Task: estimate the r2SCAN result for the Ni-Ir-Zn-In compound NiIrZnIn in F-43m, no. 216.
Answer: ε″ (interband, 3 eV) 8.8 and ε″ (interband, 5 eV) 10

Task: estimate the r2SCAN result for TbRh2Si2 in I4/mmm.
Answer: formation energy per atom -1.20 eV/atom

Q: What does r2SCAN give for LaNiRhSbP in P4/nmm?
A: The number of electrons in occupied 5d states per La atom is 2.3, the barycentre of the filled part of the La 5d band referenced to the Fermi energy is -3.03 eV, the number of electrons in occupied 4f states per La atom is 0.2, the barycentre of the filled part of the La 4f band referenced to the Fermi energy is -2.09 eV, the number of electrons in occupied 3d states per Ni atom is 8.9 and the barycentre of the filled part of the Ni 3d band referenced to the Fermi energy is -2.20 eV.

Q: What does r2SCAN give for the Ag-Au-Bi compound AgAu4Bi in F-43m, no. 216?
A: The mean Bader basin volume V_Bader of Ag is 19.2 Å3, the mean Bader basin volume V_Bader of Au is 19.6 Å3 and the mean Bader basin volume V_Bader of Bi is 23.7 Å3.

Q: What does r2SCAN+rVV10 give for the sodium indium chloride Na3InCl6 in P-31c, no. 163?
A: The minimum In–Cl interatomic distance is 2.53 Å and the minimum Na–Cl interatomic distance is 2.73 Å.

Q: What does r2SCAN give for GaCr4GeN2 in P-6m2, no. 187?
A: The number of electrons in occupied 4s states per Ge atom is 1.4, the barycentre of the filled part of the Ge 4s band referenced to the Fermi energy is -9.39 eV, the number of electrons in occupied 4p states per Ge atom is 2.8, the barycentre of the filled part of the Ge 4p band referenced to the Fermi energy is -4.18 eV, the number of electrons in occupied 2p states per N atom is 4.2 and the barycentre of the filled part of the N 2p band referenced to the Fermi energy is -5.78 eV.

Q: What does r2SCAN+rVV10 give for Hg2OCl in C2/c, no. 15?
A: The effective hole mass for density of states calculations is 2.4 mₑ, the N_v at 300 K is 9.5e+19 cm⁻³ and the energy offset between the first and second valence bands is 0.14 eV.

Q: What does HSE06 give for RaClF in P4/nmm, no. 129?
A: The calculated band-gap energy is 6.97 eV.

Q: What does r2SCAN give for the Sc-Ir-Cu compound Sc3IrCu in Cmcm, no. 63?
A: The volume is 18.7 A^3/atom.

Task: estimate the r2SCAN result for the Zr-Pd-Ag compound ZrPd6Ag in P4/mmm, no. 123.
Answer: density of electronic states at ε_F 0.77 per eV per atom

Task: estimate the r2SCAN result for Ti3CrIr2 in P4/mmm.
Answer: Cr magnetic moment 1.04 μ_B and Ir magnetic moment -0.04 μ_B

Q: What does r2SCAN give for ordered Sc3.5Ga1.5N in Cmmm, no. 65?
A: The bare Drude plasma energy is 2.08 eV, the smallest eigenvalue of the unscreened plasma frequency tensor is 1.79 eV, the first (lowest) plasmon energy is 14.59 eV, the total solar absorptance of an opaque surface is 51 %, the visible light transmittance of a 10 nm film is 24 % and the spectral width of the hyperbolic regime is 0.00 eV.

Q: What does r2SCAN+SOC give for C8H5NOS2 in Pna21?
A: The spin splitting of the valence band is 0.00 meV and the magnitude of the conduction-band spin splitting is 0.00 meV.

Q: What does r2SCAN give for the Rh-Zn compound RhZn15 in P-6m2, no. 187?
A: The volume-normalized absorption cross section of a small nanosphere in water (400–700 nm) is 8.9 μm²/μm³ and the volume-normalized absorption cross section of a small nanosphere in water (700–1350 nm) is 3.8 μm²/μm³.

Q: What does r2SCAN+rVV10 give for MnCsP2S7 in C2, no. 5?
A: The principal component of the electric field gradient at the cesium site is 6.79 ×10²¹ V/m², the Cs-site field-gradient asymmetry parameter is 0.76, the magnitude of the Cs quadrupole coupling constant is 0.563 MHz, the highest nuclear quadrupole resonance frequency of cesium is 0.113 MHz, the principal component of the electric field gradient at the manganese site is 2.34 ×10²¹ V/m² and the Mn-site field-gradient asymmetry parameter is 0.13.

Task: estimate the r2SCAN result for the potassium sodium rhenium oxide K3NaRe2O9 in P63/mmc, no. 194.
Answer: conduction-band effective mass 3.10 mₑ